Q: What does PW91 give for Fe3CoB4 (Pm)?
A: The DOS within ~0.2 eV of E_F is 0.670 states/eV per atom, the spin polarization around the Fermi energy is -72.24 % and the largest local magnetic moment (spin contribution) is 1.256 μ_B.

Task: estimate the r²SCAN result for Ti3Nb2C2N3 (Imm2, No. 44).
Answer: DOS within ~0.2 eV of E_F 0.396 states/eV per atom

Task: estimate the optB88-vdW result for rock-salt AgF (Fm-3m) (+2.4% uniaxial strain along [001]) (remark: doubtful).
Answer: DOS within ~0.2 eV of E_F 0.133 states/eV per atom

Q: What does r²SCAN give for Ta2NbC2Si (I4mm)?
A: The DOS within ~0.2 eV of E_F is 0.227 states/eV per atom.

Task: estimate the GGA-PBE result for ZrRuN2 (P-3m1, No. 164).
Answer: DOS within ~0.2 eV of E_F 0.698 states/eV per atom

Q: What does GGA-PBEsol give for Ni6BSi2 (P-62m, No. 189) (-0.8% biaxial strain parallel to (10-10))?
A: The DOS within ~0.2 eV of E_F is 0.442 states/eV per atom, the energy difference ΔE with respect to the unstrained lattice is 1.374 meV/atom and the ⟨σ_∥⟩ (tension positive) is -2.513 GPa.

Task: estimate the PW91 result for LaRe2SiC (Cmcm).
Answer: DOS within ~0.2 eV of E_F 0.500 states/eV per atom

Q: What does GGA-PBEsol give for TiRh (P4/mmm)?
A: The DOS within ~0.2 eV of E_F is 1.253 states/eV per atom and the avg. Fermi velocity v_F is 3.490 10⁵ m/s.

Q: What does RPBE give for ZrTiSi2 (Pmn2_1, No. 31) (+0.5% biaxial strain parallel to (001))?
A: The DOS within ~0.2 eV of E_F is 0.298 states/eV per atom.

Q: What does LDA give for ZrMoC2 (R-3m, No. 166) (under uniaxial strain of -2.4% in the [0001] direction)?
A: The DOS within ~0.2 eV of E_F is 0.336 states/eV per atom, the avg. Fermi velocity v_F is 4.968 10⁵ m/s, the energy difference ΔE with respect to the unstrained lattice is 9.250 meV/atom and the σ (uniaxial, tension positive) is -11.16 GPa.

Q: What does r²SCAN+SOC give for ZrN2 (Fm-3m, No. 225) (under 6 GPa pressure)?
A: The DOS within ~0.2 eV of E_F is 0.899 states/eV per atom and the avg. Fermi velocity v_F is 4.651 10⁵ m/s.

Q: What does GFN1-xTB (tight binding) give for CSi7 (Amm2) (at 1.5 GPa)?
A: The DOS within ~0.2 eV of E_F is 0.138 states/eV per atom.

Q: What does GGA-PBE give for Sr2NbTiO6 (P4/mmm, No. 123) (sheared by +4.5% between the [110] and [001] axes)?
A: The DOS within ~0.2 eV of E_F is 0.183 states/eV per atom.

Task: estimate the GGA-PBE result for SnNb3Ge4 (Pmm2).
Answer: DOS within ~0.2 eV of E_F 0.610 states/eV per atom

Task: estimate the WC result for LaTiO2S (P4/mmm).
Answer: DOS within ~0.2 eV of E_F 0.385 states/eV per atom

Q: What does LDA give for hexagonal close-packed osmium?
A: The DOS within ~0.2 eV of E_F is 0.560 states/eV per atom and the avg. Fermi velocity v_F is 8.189 10⁵ m/s.